Simulation summary

Hf2CrMn2Fe (C2/m, No. 12) by DFT (PBEsol) → magnetic moment 0.4 μ_B/atom
YScAl2N4 (P4/mmm) by vdW-DF3-opt1 → ΔE_f -1.4 eV per atom